First-principles data

- Fe5Si3 in P6_3/mcm, (10-10) facet, Si-terminated, with Fe beneath: r2SCAN meta-GGA electron work function 4.88 eV